First-principles data

Task: estimate the DFT (PBE) result for cubic tricesium antimonide in Fm-3m (uniaxial strain ∥ [110]: -3%) (remark: doubtful).
Answer: hole eff. mass (directional harmonic avg.) 0.695 m₀

Task: estimate the DFT (PBEsol) result for Co2NiCu in Imm2.
Answer: net magnetic moment μ 0.96 Bohr magnetons per atom